Calculated properties

DFT (r2SCAN) run on trigonal ZrTiO2 (zirconium titanium oxide) [P321] finished: ΔH_f = -2.82 eV atom⁻¹